We ran HSE06 on the Hf_La-O_i complex in A-type La2O3 (most stable configuration of each charge state) (remark: not checked against measurements) and found that its change in formation energy at a hydrostatic volume change of -1.5% (charge +1, Fermi level at the valence band top) is 38 meV, its change in formation energy at a hydrostatic volume change of +1.5% (charge +1, Fermi level at the valence band top) is -42 meV, its change in formation energy at -2% biaxial strain in the (001) plane (charge +1, Fermi level at the valence band top) is -82 meV, its change in formation energy at +2% biaxial strain in the (001) plane (charge +1, Fermi level at the valence band top) is 113 meV, its change in formation energy at -1% strain under uniaxial stress along [100] in the most favourable orientation (charge +1, Fermi level at the valence band top) is -41 meV and its change in formation energy at +1% strain under uniaxial stress along [100] in the most favourable orientation (charge +1, Fermi level at the valence band top) is -24 meV.

When a Ga atom (bonded to 4 O; to 5 O without the defect; 2.32 Å from the defect) at an O vacancy (charge +2; the missing O was bonded to 2 In and 2 Ga; nearest metals Ga at 2.3 Å, In at 2.4 Å, Ga at 2.4 Å, In at 2.4 Å and Ga at 3.3 Å) in amorphous In-Ga oxide (In:Ga = 1:2) is calculated with LAK on r²SCAN geometries (remark: such values missed their lab check; a learned potential made the glass), the quadrupole coupling C_Q of ⁷¹Ga is -11.7 MHz.

When the reaction Ti(N(CH3)2)2Cl2* → Ti(N(CH3)2)Cl2* + N(CH3)2* on Si-terminated C49-TiSi2(021) (axes a < c < b) is calculated with optB88-vdW//rev-vdW-DF2 (remark: the same calculation in rev-vdW-DF2 missed its lab check), the activation barrier from the adsorbed reactant is 0.38 eV and the energy of the transition state relative to the gas-phase reactant is -1.28 eV.

We ran r²SCAN+rVV10 on the reaction N-TaCl4* + N2H4 → N-TaCl3(NHNH2)* + HCl (co-reactant's ligand exchange; following N-H* + TaCl5 → N-TaCl4* + HCl; the grafted Ta is bonded to one N of the surface; one surface proton has also moved) on (0001)-oriented beta-Si3N4 with surface concentrations of 6.0 NH2/nm2 and 6.0 NH/nm2 (simulation box cross-sectional area: 1.50 nm2) and found that its zero-point correction to the adsorption energy before reaction is 0.09 eV.

When a Ga atom (bonded to 4 O; 3.71 Å from the defect) at an O vacancy with one H 2.3 Å away (charge -1; as H on metal; the missing O was bonded to 2 Ga and 1 Zn; the metals nearest to the vacant site are Ga at 1.6 Å, Ga at 1.8 Å, Zn at 2.5 Å, Zn at 2.9 Å and Zn at 3.3 Å) in Ga-Zn-O in the amorphous phase (Ga:Zn at. ratio 1:5) is calculated with HSE06 on r²SCAN geometries (remark: such values missed their lab check; a learned potential made the glass; metals trap two of the electrons, and in HSE06 such forms are almost never as stable as charge +1), the quadrupole coupling C_Q of ⁷¹Ga is 12.8 MHz.

We ran r²SCAN on an In atom (bonded to 5 O; 3.71 Å from the defect) at two interstitial H from a split H2 (charge 0; as one H on metal and a hydroxyl; the metals nearest to either H are Zn at 1.6 Å, Ga at 2.5 Å, Zn at 2.5 Å, Ga at 3.2 Å and In at 3.7 Å) in a-InGaZnO4 at a low density of 4.75 g/cm³ (remark: not checked against measurements; a learned potential made the glass; with the core hole its sign may differ) and found that its initial-state In 1s binding-energy shift (relative to its element's mean in the defect-free film) is -0.31 eV and its initial-state In 1s binding-energy shift (relative to the same atom without the defect) is 0.12 eV.

We ran HSE06 on Pb on B's site in cubic BAs (space group F-43m) (remark: a less sure level; may be too deep; spin-orbit coupling matters here, and is left out; this method missed its lab check) and found that its transition level above valence band (+1/0) is 1.65 eV and its transition level below conduction band (+1/0) is 0.18 eV.

When anion-doped polar o-ZrO2 with 3.12% of the anion sites occupied by C and 3.12% of the O sites vacant as charge compensation (σ = 0, Zr32C2O60 simulation cell, monodomain, direction 1 = longest axis, direction 3 = +P defined from the fluorite structure) is calculated with r²SCAN (remark: not checked against measurements), the elastic constant C44 is 72 GPa, the elastic constant C55 is 70 GPa and the elastic constant C66 is 99 GPa.